Simulation summary

r²SCAN gives Ba$_{2}$YGaTe$_{5}$ [Cmc2$_{1}$] a magnetic moment of 0.00 Bohr magnetons per atom.
r2SCAN+rVV10 gives alpha-BaZn$_{2}$As$_{2}$ a magnetic moment of 0.00 Bohr magnetons per atom.
r²SCAN gives Hf15PdSi16 [Cm] a magnetic moment of 0.00 Bohr magnetons per atom.
r²SCAN gives ThCo$_{2}$Ge$_{2}$ [I4/mmm] a magnetic moment of 0.36 Bohr magnetons per atom.